Calculated properties

r²SCAN predicts that the (310) surface of Ni5Zn2Si in Cmmm (no spin) has an electron work function of 4.45 eV.
r²SCAN gives orthorhombic Ga2Mg4Sr in Cmmm a cell volume per atom of 23.7 Å^3/atom.
the study of adsorption in HSE06+D4 (starting from r2SCAN's structures) gives the (31-1) surface of Y2Hf2N3 in C2/m an energy of adsorption of oxygen from D4-corrected HSE06 of -2.90 eV.
r2SCAN+rVV10 predicts that rhombohedral Ge3Te4 in R-3m has a cell volume per atom of 27.2 Å^3/atom.
r²SCAN predicts that hexagonal InN3Y4 in P63/mmc has a shear modulus of 79 GPa and a Young's modulus (Y) of 194 GPa.
r²SCAN gives orthorhombic As2Ge2Hf3Pd4 in Immm a magnetization M of 0.00 μB/atom.
r2SCAN+rVV10 predicts that tetragonal GaS4Sc5 in I4/m has a cell volume per atom of 18.2 Å^3/atom.
r²SCAN gives a neutral Fe vacancy in Fe3Ir8 in C2/m (Fe-rich) an energy of formation of 2.09 eV.
r2SCAN+U gives CsK2CrO4 in I-42m a D_calc of 3.44 g/cm3 and an E_hull (compound itself excluded from the hull) of 29 meV atom⁻¹.
r2SCAN+rVV10 predicts that C15 CaPt2 in Fd-3m has a D_calc of 12.91 g/cm3, an E_hull (compound itself excluded from the hull) of -110 meV atom⁻¹, a cohesive energy of 5.81 eV/atom and a DOS at E_F of 0.69 per eV per atom.
an estimate of Ce³⁺'s light (r2SCAN+U ΔSCF and a learned potential's force constants, scaled to measurement) predicts that rhombohedral Br3Cl3GdK3 in R3 has a predicted energy of the 5d–4f luminescence of Ce³⁺ of 3.48 eV.
HSE gives monoclinic Mg4S6Si in Cc a calculated direct band gap of 3.81 eV.
r2SCAN+rVV10 gives LaNi4Bi12 in Im-3 a D_calc of 10.75 g/cm3, an E_hull (compound itself excluded from the hull) of 32 meV atom⁻¹, a cohesive energy of 3.33 eV/atom and a DOS at E_F of 0.62 per eV per atom.
r2SCAN+U+rVV10 predicts that 2H-AgAlO2 has a D_calc of 6.35 g/cm3 and an E_hull (compound itself excluded from the hull) of -59 meV atom⁻¹.
r2SCAN+rVV10 predicts that magnesite (CMgO3) has a formation energy from the elements of -2.26 eV/atom. Measurements on it find a formation enthalpy of -1095.8 kJ/mol, or -2.2714 eV/atom (298 K).
r²SCAN predicts that LaSb3O9 in Cmcm has a D_calc of 6.25 g/cm3, an E_hull (compound itself excluded from the hull) of -60 meV atom⁻¹ and a cohesive energy of 4.87 eV/atom.
HSE predicts that rhombohedral Ba8La15LuO32 in R-3m has a cell volume per atom of 20.2 Å^3/atom.
r2SCANh predicts that cubic Al3Ga12P16Y in I-43m has a magnetization M of 0.00 μB/atom.
r²SCAN gives trigonal Au4In2Sn3Zn in P3m1 a bulk modulus B_0 of 70 GPa.
r²SCAN predicts that hexagonal AcSn5 in P6/mmm has a mean formation energy of a set of vacancies of 0.26 eV.
r²SCAN gives TaBeZn in Imma a formation energy from the elements of -0.17 eV/atom.
GGA-PBEsol gives a tetragonal Si3Tc5(112) slab in I4/mcm an electron work function of 4.79 eV.
r²SCAN predicts that Cs3Mg2F7 in I4/mmm has a cell volume per atom of 16.9 Å^3/atom.
an optimally tuned hybrid (PBE-based, with a spin-orbit correction) predicts that orthorhombic AsO5P in P212121 has a calculated difference between the minimum direct gap and the fundamental gap with the optimally tuned hybrid functional of 0.02 eV.
r²SCAN gives a hexagonal Fe3SiZr2(21-30) slab in P63/mmc an electron work function of 3.86 eV.
r²SCAN predicts that cubic ordered AcHg0.5Zn0.5 in Fm-3m has a formation energy from the elements of -0.40 eV/atom.
r²SCAN gives the (100) surface of ScTe in Fm-3m an electron work function of 3.47 eV.
the study of adsorption in HSE06+D4 (starting from r2SCAN's structures) gives the (101) surface of Cd2SiS4 in I-42m an energy of adsorption of hydrogen from D4-corrected HSE06 of 1.68 eV.
r²SCAN gives triclinic As26Ga27N in P1 a shear modulus of 49 GPa and a Young's modulus (Y) of 120 GPa.
r²SCAN predicts that NbMo4Si3 in I4/mcm has a bulk modulus B_0 of 242 GPa.
HSE06, as a correction to r2SCAN gives the (010) surface of CaLaCrMoO6 in Pc an EA (HSE06) of 3.20 eV and a HSE06 ionization potential of 4.69 eV.
r²SCAN predicts that Ba3Ir2O9 in R-3c has a D_calc of 7.65 g/cm3, an E_hull (compound itself excluded from the hull) of -27 meV atom⁻¹ and a cohesive energy of 5.19 eV/atom.